Simulation summary

- β-Si3N4(0001) surface terminated with 6.0 OH nm⁻² and 6.0 NH nm⁻², reaction N-H* + Hf(NMe2)4 → N-Hf(NMe2)3* + HNMe2 (Hf(NMe2)4 = tetrakis(dimethylamido)hafnium) at a full inhibitor layer of (dimethylamino)trimethylsilane (bound by SiMe3(NMe2) + H* → SiC3H9* + C2H7N; 2.0 per nm²), less one molecule per cell,, 10 Pa gas pressure, 1.50 nm² cell: transition-state theory on r2SCAN+rVV10 (remark: not checked against measurements; an unconfirmed saddle; other bonds change too; the slab has a lower form; with estimated vibrations) lg(r_net / s⁻¹) per site, competing pathways excluded, T = 150 °C -3.6, lg(r_net / s⁻¹) per site, competing pathways excluded, T = 250 °C -3.2, lg(r_net / s⁻¹) per site, competing pathways excluded, T = 350 °C -3.2
- methyl-terminated amorphous SiO2 with residual OH (2.8 Si-CH3 and 1.4 OH per nm²), a model of SiOCH, reaction O-H* + HfCl4 → O-HfCl3* + HCl at a full inhibitor layer of butylphosphonic acid (bound by BuPO3H2 + OH* → PC4H10O3* + H2O; 0.7 per nm²), 10 Pa gas pressure, 1.45 nm² cell: transition-state theory on rev-vdW-DF2//r2SCAN+rVV10 (remark: not checked against measurements; one patch of a glass that a learned potential made; the slab may have a lower form; with estimated vibrations) lg(r_net / s⁻¹) per site, competing pathways excluded, T = 150 °C -7.1, lg(r_net / s⁻¹) per site, competing pathways excluded, T = 250 °C -3.4, lg(r_net / s⁻¹) per site, competing pathways excluded, T = 350 °C -2.3
- amorphous Al2O3 with 7.2 OH/nm², reaction O-H* + MoCl5 → O-MoCl4* + HCl at a full inhibitor layer of benzotriazole (bound by benzotriazole + OH* → C6H4N3* + H2O; 3.6 per nm²), 10 Pa gas pressure, 1.11 nm² cell: transition-state theory on r2SCAN+rVV10 (remark: not checked against measurements; a structure isn't fully relaxed; from a constrained structure, not a true saddle; one patch of a glass that a learned potential made; the final products' energy is unknown; the slab has a lower form; with estimated vibrations) lg(r_net / s⁻¹) per site, competing pathways excluded, T = 250 °C -34.8, lg(r_net / s⁻¹) per site, competing pathways excluded, T = 400 °C -27.6, lg(r_net / s⁻¹) per site, competing pathways excluded, T = 550 °C -23.0
- clean ruthenium (0001) surface, reaction Ru(tmm)(CO)3 → Ru(tmm)(CO)2* + CO* (Ru(tmm)(CO)3 = tricarbonyl(trimethylenemethane)ruthenium) at a full inhibitor layer of 3-hexyne (bound by hexyne → C6H9* + ½ H2; 3.2 per nm²), less one molecule per cell,, 10 Pa gas pressure, 1.57 nm² cell: transition-state theory on rev-vdW-DF2//r2SCAN+rVV10 (remark: not checked against measurements; from a constrained structure, not a true saddle; the inhibitors move aside, over an unknown barrier; the top may be a constrained point on the way into the layer; with estimated vibrations) lg(r_net / s⁻¹) per site, competing pathways excluded, T = 150 °C -14.1, lg(r_net / s⁻¹) per site, competing pathways excluded, T = 250 °C -11.6, lg(r_net / s⁻¹) per site, competing pathways excluded, T = 350 °C -9.8
- amorphous HfO2 with 6.7 OH/nm², reaction OH* + toluidine → C7H8N* + H2O (toluidine = p-toluidine), 10 Pa gas pressure, 1.19 nm² cell: transition-state theory on optB88-vdW//r2SCAN+rVV10 (remark: r2SCAN+rVV10 missed its lab check on sticking probabilities; one patch of a glass that a learned potential made; with estimated vibrations) lg(r_net / s⁻¹) per site, competing pathways excluded, T = 150 °C -6.4, lg(r_net / s⁻¹) per site, competing pathways excluded, T = 250 °C -2.6, lg(r_net / s⁻¹) per site, competing pathways excluded, T = 350 °C -1.8, lg(r_net / s⁻¹) per site, competing pathways excluded, T = 450 °C -1.3